Simulation summary

Calculations on Fe4NiGe2 (space group R-3m) with DFT-r2SCAN (remark: metallic, and in good metals electrons carry most of the heat) yield a B/G ratio of 2.52, a longitudinal sound velocity of 5.30 km s⁻¹, a sound velocity v_T (shear mode) of 2.70 km s⁻¹, a Debye velocity of 3.02 km s⁻¹, a Debye temperature θ_D of 391 K and a minimum lattice thermal conductivity of 1.1 W/m-K.
Calculations on In3GaBi (space group P2_1/m) with r2SCAN+rVV10 (remark: metallic, and in good metals electrons carry most of the heat) yield a B/G ratio of 5.44, a longitudinal sound velocity of 2.49 km s⁻¹, a sound velocity v_T (shear mode) of 0.96 km s⁻¹, a Debye velocity of 1.08 km s⁻¹, a Debye temperature θ_D of 108 K and a minimum lattice thermal conductivity of 0.28 W/m-K.
With DFT-r2SCAN, we obtain for SrIr2In9 (space group P6/mmm) (remark: metallic, and in good metals electrons carry most of the heat) a B/G ratio of 2.20, a longitudinal sound velocity of 3.60 km s⁻¹, a sound velocity v_T (shear mode) of 1.92 km s⁻¹, a Debye velocity of 2.14 km s⁻¹, a Debye temperature θ_D of 219 K and a minimum lattice thermal conductivity of 0.49 W/m-K.
With DFT-r2SCAN, we obtain for Sc2OSe2 (space group Ibam) a B/G ratio of 2.30, a longitudinal sound velocity of 5.65 km s⁻¹, a sound velocity v_T (shear mode) of 2.97 km s⁻¹, a Debye velocity of 3.32 km s⁻¹, a Debye temperature θ_D of 376 K and a minimum lattice thermal conductivity of 0.93 W/m-K.
With DFT-r2SCAN, we obtain for ScSnTaO6 (space group P4_2nm) a B/G ratio of 2.08, a longitudinal sound velocity of 7.15 km s⁻¹, a sound velocity v_T (shear mode) of 3.87 km s⁻¹, a Debye velocity of 4.32 km s⁻¹, a Debye temperature θ_D of 562 K and a minimum lattice thermal conductivity of 1.6 W/m-K.
With DFT-r2SCAN, we obtain for MnGe2 (space group I4/mcm) (remark: metallic, and in good metals electrons carry most of the heat) a B/G ratio of 1.34, a longitudinal sound velocity of 4.91 km s⁻¹, a sound velocity v_T (shear mode) of 3.00 km s⁻¹, a Debye velocity of 3.31 km s⁻¹, a Debye temperature θ_D of 398 K and a minimum lattice thermal conductivity of 0.99 W/m-K.
With DFT-r2SCAN, we obtain for LaFe2SiN (space group Cmcm) (remark: metallic, and in good metals electrons carry most of the heat) a B/G ratio of 1.54, a longitudinal sound velocity of 6.11 km s⁻¹, a sound velocity v_T (shear mode) of 3.60 km s⁻¹, a Debye velocity of 3.99 km s⁻¹, a Debye temperature θ_D of 482 K and a minimum lattice thermal conductivity of 1.2 W/m-K.
Calculations on PdPtCu (space group I4mm) with DFT-r2SCAN (remark: metallic, and in good metals electrons carry most of the heat) yield a B/G ratio of 3.45, a longitudinal sound velocity of 4.42 km s⁻¹, a sound velocity v_T (shear mode) of 2.02 km s⁻¹, a Debye velocity of 2.28 km s⁻¹, a Debye temperature θ_D of 282 K and a minimum lattice thermal conductivity of 0.81 W/m-K.
With DFT-r2SCAN, we obtain for Ag7SbSe6 (space group R3) (remark: metallic, and in good metals electrons carry most of the heat) a B/G ratio of 7.48, a longitudinal sound velocity of 3.00 km s⁻¹, a sound velocity v_T (shear mode) of 1.01 km s⁻¹, a Debye velocity of 1.15 km s⁻¹, a Debye temperature θ_D of 121 K and a minimum lattice thermal conductivity of 0.35 W/m-K.
With DFT-r2SCAN, we obtain for Mo8Ru (space group I4/mmm) (remark: metallic, and in good metals electrons carry most of the heat) a B/G ratio of 2.37, a longitudinal sound velocity of 6.45 km s⁻¹, a sound velocity v_T (shear mode) of 3.35 km s⁻¹, a Debye velocity of 3.75 km s⁻¹, a Debye temperature θ_D of 448 K and a minimum lattice thermal conductivity of 1.2 W/m-K.
With DFT-r2SCAN, we obtain for antiperovskite Mn3SnN (space group Pm-3m) (remark: metallic, and in good metals electrons carry most of the heat) a B/G ratio of 1.52, a longitudinal sound velocity of 4.84 km s⁻¹, a sound velocity v_T (shear mode) of 2.86 km s⁻¹, a Debye velocity of 3.17 km s⁻¹, a Debye temperature θ_D of 395 K and a minimum lattice thermal conductivity of 1.0 W/m-K.
With r2SCAN+rVV10, we obtain for MgZrSb2 (space group P-3m1) (remark: metallic, and in good metals electrons carry most of the heat) a B/G ratio of 1.79, a longitudinal sound velocity of 4.48 km s⁻¹, a sound velocity v_T (shear mode) of 2.53 km s⁻¹, a Debye velocity of 2.81 km s⁻¹, a Debye temperature θ_D of 285 K and a minimum lattice thermal conductivity of 0.62 W/m-K.